- (100) ScAuGe surface in P4/nmm, slab thickness = 4.8 Å: PBE electronic density of states near the Fermi level (within about 0.2 eV) 0.652 states/eV per atom
- HfTiS₄ in Pc: r2SCAN hole conductivity effective mass (directional harmonic mean) 0.415 m_0
- (101̄0) AlGa₅N₆ surface in P31m, slab thickness = 4.8 Å: HSE06@PBE calculated direct band gap 2.490 eV
- PdTiMoS₆ in Cm, antimony incorporated on the sulfur sublattice (site 1 of 6), site fraction 1/30: PBE+D3(BJ) electronic density of states near the Fermi level (within about 0.4 eV) 0.299 states/eV per atom